DFT results

According to HSE, Mg3ZnO4 (Cmmm) has a conduction-band effective mass of 0.32 mₑ.
At the r2SCAN+rVV10 level, HfPtS3Te (P3m1) shows a conduction-band effective mass of 0.67 mₑ.